Calculated properties

[vdW-DF-cx] Ca2Ir4ZnGa3 in P-4m2, neutral H interstitial, 40-atom cell: D(E) averaged from about 0.4 eV below to about 0.4 eV above E_F = 0.383 states/eV per atom